vacant O site near the amorphous SiO2/monolayer MoS2 interface, z = 7.3 Å into a-SiO2 (z = 0 at interface 2), bonding neighbors: 2 Si / TASK (remark: one site in one model; shallow levels aren't counted) / stable charge q (EF at the ML MoS2 VBM): 2 e / stable charge state with the Fermi level at the conduction band minimum of monolayer MoS2: 0.00 e
O interstitial near the amorphous Al2O3/monolayer MoS2 interface, 2.1 Å into amorphous Al2O3 from interface 1, bonded to 1 Al + 1 O at charge +2 and to 2 Al + 1 H at charge -2 / r2SCAN+rVV10 (remark: one site in one model; shallow levels aren't counted; includes a wider rearrangement of the stack; the defect moves or rebonds away from this site) / stable charge q (EF at the ML MoS2 VBM): 2 e / stable charge state with the Fermi level at the conduction band minimum of monolayer MoS2: -2 e